The point defect Na_Ca in CaIn₂Ge₂ (P3̄m1, trigonal) (on 1 of 6 sublattice sites) was studied in PET-OMat-S (machine-learned potential), where its energy of substitution equals 1.28 eV.
Within r²SCAN, Ga substituting for Ge in LaZrGe (I4/mmm) (1 in 10) is found to have an energy of substitution of 0.90 eV.
The point defect Ge_B in LiBC (P6₃/mmc, hexagonal) (on 1 of 18 sublattice sites) was studied in PET-OMAD-S (machine-learned potential), where its energy of substitution equals 3.15 eV.
Hg substituting for Al in Sr3Al2Ge4 (C2/m) (1 in 6) was studied in r2SCAN+SOC (remark: doubtful: it includes the strain energy of another functional's geometry), where its energy of substitution equals 0.52 eV.
The point defect Ge_Al (next to 6 Al, 2 Pt and 6 Ru) in Ru₃PtAl₄ (Pmmm, orthorhombic) (on 1 of 16 sublattice sites) was studied in GGA-PBEsol, where its energy of substitution equals 0.60 eV.
Within r²SCAN, the point defect Mo_Nb (14-fold site) in Ta₄Nb₃V (P4/mmm, tetragonal) (on 1 of 12 sublattice sites) is found to have an energy of substitution of -0.35 eV.
The point defect Zn_Ga in NaCl-type GaTe (on 1 of 27 sublattice sites) was studied in HSE (remark: doubtful), where its energy of substitution equals -0.37 eV.
Within GGA-PBEsol, the point defect Cd_Cu in Mg₂IrCuO₆ (R3, rhombohedral) (on 1 of 4 sublattice sites) is found to have an energy of substitution of -0.48 eV.
The point defect Au_Fe in Cr₃Fe₃GeAs₂ (P31m, trigonal) (on 1 of 9 sublattice sites) was studied in r²SCAN (remark: doubtful: it includes the strain energy of another functional's geometry), where its energy of substitution equals -0.30 eV.
Within GGA-PBEsol, Ta substituting for Ni in NiAl2O4 (I41/amd) (1 in 4) is found to have an energy of substitution of -1.88 eV.
The point defect Be_Pt in A15 Ti₃Pt (on 1 of 8 sublattice sites) was studied in SevenNet-0 (machine-learned potential), where its energy of substitution equals 2.59 eV.
Within HSE, the point defect Li_Cu in Ru₂NiCu (P4/mmm, tetragonal) (on 1 of 9 sublattice sites) (remark: doubtful: it includes the strain energy of another functional's geometry) is found to have an energy of substitution of -0.22 eV.
Within LDA, the point defect Si_In (4-fold site) in In₃O₄ (I4₁/amd, tetragonal) (on 1 of 12 sublattice sites) is found to have an energy of substitution of -0.77 eV.
Within rVV10, the point defect Te_S (site 2 of 3) in Ta₂PdS₆ (C2/m, monoclinic) (on 1 of 18 sublattice sites) is found to have an energy of substitution of 1.25 eV.
The point defect Ti_Sc (site 1 of 3) in Sc₃ZrGe₂C₂ (P3m1, trigonal) (on 1 of 12 sublattice sites) was studied in r2SCAN+SOC (remark: doubtful: it includes the strain energy of another functional's geometry), where its energy of substitution equals -0.31 eV.
Within HSE, the point defect Y_Sr in SrSc₂Te₄ (P2₁/m, monoclinic) (on 1 of 4 sublattice sites) (remark: doubtful: it includes the strain energy of another functional's geometry) is found to have an energy of substitution of 0.56 eV.
Within PET-OMat-S (machine-learned potential), the point defect Hf_Mo (next to 1 Mo, 3 Ta and 4 W) in Ta₂W₃Mo₄ (P3̄m1, trigonal) (on 1 of 16 sublattice sites) is found to have an energy of substitution of 0.49 eV.
The point defect Ba_Na in Rb₂Na₂ThO₄ (C2/m, monoclinic) (on 1 of 6 sublattice sites) was studied in r2SCAN+rVV10, where its energy of substitution equals -0.40 eV.
The point defect Gd_Ta in orthorhombic LaTaO₄ (on 1 of 4 sublattice sites) was studied in PET-OMat-S (machine-learned potential), where its energy of substitution equals 3.14 eV.
The point defect La_Ti in Cu3Au-type TiPt₃ (on 1 of 8 sublattice sites) was studied in GGA-PBEsol (remark: doubtful), where its energy of substitution equals 0.67 eV.
Within BEEF-vdW, V substituting for Ag in Ag2CdGeS4 (Pmn21) (1 in 8) (remark: doubtful: it includes the strain energy of another functional's geometry) is found to have an energy of substitution of 0.49 eV.
Within optPBE-vdW, Ni substituting for Al in LaGa6Al (P4/mmm) (1 in 4) (remark: doubtful: it includes the strain energy of another functional's geometry) is found to have an energy of substitution of -0.98 eV.
The point defect Si_Zn in LiNbO3-type ZnGeO₃ (R3c, rhombohedral) (on 1 of 8 sublattice sites) was studied in r²SCAN, where its energy of substitution equals -0.08 eV.
The point defect S_Se (site 2 of 2) in 4H(b)-TaSe₂ (on 1 of 32 sublattice sites) was studied in BEEF-vdW (remark: doubtful: it includes the strain energy of another functional's geometry), where its energy of substitution equals -0.58 eV.